First-principles data

Calculations on a 4-layer stack of WSe2 in AbA BcB CaC BcB stacking (sites lettered from the bottom, anions in capitals) with DFT (LDA) (remark: not checked against measurements) yield a VBM energy with the top-side vacuum level set to zero of -5.053 eV and a vacuum-aligned CBM (top-side vacuum reference) of -4.041 eV. Calculations on multilayer WS2 (N = 4) in the AbA–CaC–AbA–BaB stacking arrangement (stacking written from the bottom layer up, anion sites capitalized) with rev-vdW-DF2 with spin-orbit coupling (remark: not checked against measurements) yield an energy of the valence band top at the Gamma point measured from the vacuum level above of -5.401 eV, a fraction of the VBM probability density in layer 1 from the bottom of 9 %, a fraction of the VBM probability density in layer 2 from the bottom of 35 %, a fraction of the VBM probability density in layer 3 from the bottom of 43 %, a fraction of the VBM probability density in layer 4 from the bottom of 12 % and an E_C − E_vac,top at 0.53 of the Γ→K path of -4.397 eV. With r2SCAN+rVV10, we obtain for an antiparallel bilayer of HfSe2 on ZrSe2 in AbC BaC stacking (sites lettered from the bottom, anions in capitals, strained to a common lattice) (remark: not checked against measurements) an energy of the valence band top at the Gamma point measured from the vacuum level above of -5.939 eV, a fraction of the VBM probability density in layer 1 from the bottom of 44 %, a fraction of the VBM probability density in layer 2 from the bottom of 56 %, a M-point conduction-band minimum (CBM) measured from the upper-surface vacuum level of -5.222 eV, a layer-projected weight of the conduction band minimum (CBM) on layer 1 from the bottom of 99 % and a layer-projected weight of the conduction band minimum (CBM) on layer 2 from the bottom of 1 %. With HSE06 on r2SCAN+rVV10 geometries, we obtain for an NbOI2-type monolayer of NbOCl2 (at +2% strain along the halogen-bridged axis with the other axis held, relaxed from a polar start) (remark: not checked against measurements) a valence band maximum relative to the vacuum above (at X) of -6.703 eV and a vacuum-aligned CBM at Y (top-side vacuum reference) of -4.924 eV.